First-principles data

With RPBE//r²SCAN+rVV10, we obtain for the etch step F2(g) → F (on a further Si) + F (on its neighbour Si and a further Si), with the surface's Si-Si parted (the first reaction of F2 near the Si-Si back bond of (*Si)3SiF) on Si(111), with one F on each top Si atom (1.15 nm² cell) (remark: not checked against measurements) an initial-state adsorption energy E_ads (negative values indicate binding) of 0.09 eV and an E(product) − E(separated reactants) of -4.52 eV. With rev-vdW-DF2//r²SCAN+rVV10, we obtain for the ligand transfer F* + Hhfac → hfac* + HF, which hands hfac to a top Hf atom (originally bonded to 5 F and 3 O) on fluorinated (1̄11) facet of m-HfO₂ carrying 18.3 F per square nanometre (1.31 nm² slab cell) (remark: not checked against measurements; the starting site has a lower form; the surface is metastable, as it has a lower form) an initial-state adsorption energy E_ads (negative values indicate binding) of -0.56 eV, a reaction energy from the separated reactants to the separated products of 0.06 eV and a ΔE from separated reactants to adsorbed products, prior to desorption of 0.10 eV. With HSE06-D3(BJ)//r²SCAN+rVV10, we obtain for the reaction Si2Cl6 → SiCl3* + SiCl3* (dissociative adsorption; SiCl3 = trichlorosilyl) on bare β-Si3N4(0001) (A_cell = 1.50 nm²) (remark: not checked against measurements) an initial-state adsorption energy ΔE_ads (negative if energetically favourable) of -4.06 eV and a reaction energy (from the separated reactants to the product, at the best site found) of -4.00 eV. With r²SCAN+rVV10, we obtain for the etch step F2(g) → 2 F (together on a further Si), with the surface's Ge-Si and Si-F parted (the first reaction of F2 near the Ge-Si back bond of (*Si)GeF3; once the site has reacted with 2 F2) on Si0.5Ge0.5(100)-(2×1), with one F on each dimer atom (at a site where one Si atom starts bonded to Si at 2.35, Si at 2.37, Si at 2.37, Ge at 2.38 Å, 1.22 nm² cell) (remark: not checked against measurements; one random arrangement of the alloy) an initial-state adsorption energy E_ads (negative values indicate binding) of -0.18 eV and an E(product) − E(separated reactants) of -6.96 eV.